DFT results

When a three-coordinated Si dangling-bond site (all three neighbours Si) near the interface of HfO2/SiO2 on a Si(001) substrate (0.6 Å into the Si from interface 4, the lower (001) face of Si against SiO2, total charge 0, reaction: Si• + NH3 → Si-NH2 + H) is calculated with LC-ωPBE + transition-state theory with a kT/h prefactor (remark: one path at one site in one model; the bonds that change differ from those named; the released atom ends up bonded, not free; the products have a lower arrangement; not checked against measurements), the log10 k_−1 (k_−1 in s⁻¹, reverse step, ZPE-corrected) at 125 °C is 6.1 and the log10 k_−1 (k_−1 in s⁻¹, reverse step, ZPE-corrected) at 400 °C is 9.1. We ran HSE06 + transition-state theory with a kT/h prefactor on a Si dangling bond (backed by three Si, a model of the Pb1 centre) near the interface of SiO2 on (001)-oriented Si (0.6 Å into the Si from interface 2, total charge 0, reaction: Si-H + NH3 → Si-NH2 + H2) (remark: one path at one site in one model; an end point may not be fully relaxed; more than one step, with one saddle converged; not checked against measurements) and found that its log10 k_−1 (k_−1 in s⁻¹, reverse step, ZPE-corrected) at 125 °C is -6.1 and its log10 k_−1 (k_−1 in s⁻¹, reverse step, ZPE-corrected) at 400 °C is 1.9.